DFT results

* monocalcium aluminate (space group P2_1/m): r2SCAN mean Bader charge (Ca) 1.59 e, mean Bader charge (Al) 2.58 e, mean Bader charge (O) -1.69 e
* Hf2BCl2 (space group R-3m): r2SCAN+rVV10 mean Bader charge (Hf) 1.84 e, mean Bader charge (B) -2.22 e, mean Bader charge (Cl) -0.73 e
* LiAuThTe3 (space group Cmcm): r2SCAN+rVV10 mean Bader charge (Li) 0.90 e, mean Bader charge (Au) -0.63 e, mean Bader charge (Th) 2.01 e, mean Bader charge (Te) -0.76 e
* ScRh3Ge2 (space group P63/mmc): r2SCAN mean Bader charge (Sc) 1.67 e, mean Bader charge (Rh) -0.70 e, mean Bader charge (Ge) 0.21 e
* Li3N3SrV (space group R-3): r2SCAN mean Bader charge (Li) 0.86 e, mean Bader charge (Sr) 1.48 e, mean Bader charge (V) 1.46 e, mean Bader charge (N) -1.84 e
* C7H7BrN2O (space group P2_1): r2SCAN+rVV10 mean Bader charge (C) 0.33 e, mean Bader charge (H) 0.25 e, mean Bader charge (O) -1.30 e, mean Bader charge (N) -1.33 e, mean Bader charge (Br) -0.09 e
* SrAg3S3 (space group R-3): r2SCAN mean Bader charge (Ag) 0.41 e, mean Bader charge (Sr) 1.52 e, mean Bader charge (S) -0.92 e
* NbRuSi (space group Ima2): r2SCAN mean Bader charge (Nb) 1.24 e, mean Bader charge (Ru) -0.85 e, mean Bader charge (Si) -0.39 e
* CTAS (CTAS): r2SCAN mean Bader charge (Ca) 1.66 e, mean Bader charge (Al) 2.57 e, mean Bader charge (Ta) 3.05 e, mean Bader charge (Si) 3.31 e, mean Bader charge (O) -1.60 e
* V6Ga5 (space group P63/mmc): r2SCAN mean Bader charge (V) 0.65 e, mean Bader charge (Ga) -0.78 e
* C17H11ClO2 (space group P2_1): r2SCAN+rVV10 mean Bader charge (C) 0.10 e, mean Bader charge (H) 0.08 e, mean Bader charge (O) -1.16 e, mean Bader charge (Cl) -0.21 e
* NpO6Sr2Ti (space group C2/m): r2SCAN+U mean Bader charge (Sr) 1.62 e, mean Bader charge (Np) 2.44 e, mean Bader charge (Ti) 2.39 e, mean Bader charge (O) -1.34 e
* BiMn2O6Sr (space group I4mm): r2SCAN+U mean Bader charge (Sr) 1.64 e, mean Bader charge (Bi) 1.93 e, mean Bader charge (Mn) 1.92 e, mean Bader charge (O) -1.23 e
* Fe3O2F4 (space group Pm): r2SCAN+U mean Bader charge (Fe) 1.86 e, mean Bader charge (O) -1.20 e, mean Bader charge (F) -0.79 e
* AuCa3Pt8 (space group R3m): r2SCAN mean Bader charge (Ca) 1.44 e, mean Bader charge (Pt) -0.51 e, mean Bader charge (Au) -0.19 e
* AlSr2Te5Y (space group Cmc2_1): r2SCAN+rVV10 mean Bader charge (Sr) 1.50 e, mean Bader charge (Y) 1.86 e, mean Bader charge (Al) 1.97 e, mean Bader charge (Te) -1.37 e